Computed values

Crystal  Case  Functional  Average Bader charge of La [e]  Average Bader charge of Hf [e]  Average Bader charge of Zr [e]  Average Bader charge of O [e]
Pbca-phase Hf₀.₅Zr₀.₅O₂:La (La on 6.25% of cation sites) with compensating vacancies on 1.56% and further uncompensated vacancies on 1.56% of O sites  fully relaxed, single Hf₁₅Zr₁₅La₂O₆₂ SQS  r2SCAN+rVV10  2.04  2.67  2.67  -1.36